Computed values

formula; space group; method; remark; result
AgNi7Ta16O48; P-1; r²SCAN+U; the magnetic order is undecided; "maximum local magnetic moment 1.72 Bohr magnetons; magnetic polarization J 0.01 T; ferromagnetic stabilization energy relative to the lowest competing magnetic order -6 meV per magnetic atom"
Gd3AlC; Pm-3m; DFT (r2SCAN); -; "maximum local magnetic moment 7.00 Bohr magnetons; magnetic polarization J 0.00 T; abs((N_↑ − N_↓)/(N_↑ + N_↓)) at EF 0.00 %; ferromagnetic stabilization energy relative to the lowest competing magnetic order -14 meV per magnetic atom"
Y7MnIn8Te16; R-3m; HSEsol; -; "maximum local magnetic moment 4.58 Bohr magnetons; magnetic polarization J 0.05 T"
CaScBi; P4/nmm; DFT (r2SCAN); -; "maximum local magnetic moment 0.67 Bohr magnetons; magnetic polarization J 0.00 T; abs((N_↑ − N_↓)/(N_↑ + N_↓)) at EF 0.00 %; ferromagnetic stabilization energy relative to the lowest competing magnetic order -5 meV per magnetic atom"